| Crystal | Case | Functional | Remark | Result |
|---|---|---|---|---|
| thermal ALD of CoSi2 on Si-terminated CoSi2(111) from Co(tmeda)Cl2, then SiCl4, then H2 | doses: 10 Pa for 2 s then 100 Pa for 10 s then 100 Pa for 10 s, with 5 s purges, tmeda: tetramethylethylenediamine | a mean-field microkinetic model on optB88-vdW//rev-vdW-DF2 (worse than guessing on published processes) | this model missed its lab check; growth from the precursor alone may be false; the precursor already loosens a ligand as it lands; the model has no sink for the precursor's carbon, so any that stays limits growth; some by-products' volatility is assumed; saturation is unsure, as dense layers rebuild the surface; self-limited growth, off the film's composition; not yet steady | net Co GPC at 200 °C 0.81 atoms/nm²; net Si GPC at 200 °C 0.00 atoms/nm² |
| thermal ALD of CoSi on Co/Si-terminated CoSi(100) from Co(acac)3, then SiHCl3, then H2 | doses: 10 Pa for 2 s then 100 Pa for 10 s then 100 Pa for 10 s, with 5 s purges, acac: acetylacetonate | a mean-field microkinetic model on rev-vdW-DF2 (worse than guessing on published processes) | this model missed its lab check; the model has no sink for the precursor's carbon, so any that stays limits growth; some by-products' volatility is assumed; self-limited growth | net Co GPC at 400 °C 0.78 atoms/nm²; net Si GPC at 400 °C 0.77 atoms/nm² |